crystal & symmetry & theory & B$_0$ [GPa] \\
\hline
Au$_2$ZnSiS$_2$Te$_2$ & #5 & PET-OMat-S (machine-learned potential) & 37 \\
CdGeIn4O8 & R3m & DFT-r2SCAN & 114 \\